Calculated properties

| crystal | system | functional | remark | molecular adsorption energy, E(surface + molecule) − E(surface) − E(molecule) [eV] |
|---|---|---|---|---|
| amorphous SiO2 with 4.1 OH per 100 Å² of surface | bis(cyclopentadienyl)dihydridomolybdenum adsorbed on a full inhibitor layer of bis(dimethylamino)dimethylsilane (bound by SiMe2(NMe2)2 + H* → SiC4H12N* + C2H7N; 2.1 per nm²), lateral cell area: 1.45 nm² | rev-vdW-DF2//r2SCAN+rVV10 | not checked against measurements; one patch of a glass that a learned potential made; the slab has a lower form | -0.77 |